{"compound": "TaNbSi(110) slab", "space_group": "Fmmm, #69", "system": "4.4 Å film", "method": "r2SCAN", "average nearest-neighbor distance ⟨dNN⟩ [Å]": 2.549, "slab thickness d between the centres of the outermost atoms [Å]": 2.602, "shortest interatomic distance d_min [Å]": 2.511}
{"compound": "ZrNi2Si2", "space_group": "I4/mmm", "method": "LDA", "density of electronic states g(E) within roughly 0.4 eV on either side of the Fermi level [states/eV per atom]": 0.602}